Calculated properties

TaW₅Mo₄ in P4/mmm | HSE06 | theoretical energy band gap 0.00 eV
Y2Sc3 in I4/mmm, (110) surface, 7.1 Å film | AM05 (remark: doubtful: it includes the strain energy of another functional's geometry) | surface energy 1.23 J m⁻²
HfSnS3Se in Imm2, (110) surface, 10.4 Å film | HSE12s | CBM depth below vacuum 4.95 eV
BeCN₂ in I4̄2d, (110) surface plane, 5.4 Å film | PBEsol | ionization energy 6.65 eV
Y₂PdAg in P4/mmm | PBEsol | Debye temperature from elastic wave velocities 246.1 K
SnGa2O4 in Ama2, neutral He interstitial, 42-atom cell, from the pure elements | r²SCAN | formation enthalpy 0.30 eV
MgCd₂Zn₄Te₇ in R3m, neutral magnesium antisite on the zinc site (site 1 of 4), 42-atom cell, from the pure elements | SevenNet-0 (machine-learned potential) | formation enthalpy -0.85 eV
Hf₂Ga₂Al in P4/mbm, titanium at the hafnium position, 1 in 16 | r²SCAN | density of states within about 0.4 eV of the Fermi energy 0.432 states/eV per atom
Mn₄Co₃Ni in P4/mmm, (110) surface plane, 8.0 Å film | r²SCAN+rVV10 | net magnetization 2.51 Bohr magnetons per atom
AuCu₅ in P6̄2m, (101̄0) surface plane, 11.7 Å film | r²SCAN+SOC (remark: doubtful: it includes the strain energy of another functional's geometry) | surface energy 1.60 J m⁻²
In2MnZr2Se6 in C2/m, (010) surface, 11.3 Å film | PBEsol | surface energy 0.72 J m⁻²
Ca₅Pd₄Ag in P4/mmm, (110) surface plane, 9.9 Å film | r²SCAN+SOC | density of states within about 0.2 eV of the Fermi energy 0.335 states/eV per atom
Re₃S₃Se₂Te in Cm | r²SCAN+rVV10 | theoretical energy band gap 0.00 eV
ordered In₀.₇₅Ga₀.₂₅As in P4̄m2, neutral vacancy on the arsenic sublattice (site 4 of 5), 32-atom cell, from the pure elements | r²SCAN+D4 (remark: doubtful: it includes the strain energy of another functional's geometry) | formation enthalpy 2.58 eV
SrPdP in P2₁3, (001) surface plane, 9.5 Å film | PET-OMat-S (machine-learned potential) | surface energy 0.82 J m⁻²
CaNi4Sb2 in I4/mcm, (101) surface, 13.5 Å film | r²SCAN-L (remark: doubtful: it includes the strain energy of another functional's geometry) | surface energy 1.11 J m⁻²